{"formula": "cubic Cu₄PtMg", "sg": "F4̄3m", "case": "neutral Cu_Mg center, 24-atom cell, from the pure elements", "xc": "HSE", "remark": "doubtful: it includes the strain energy of another functional's geometry", "E_form [eV]": 1.4}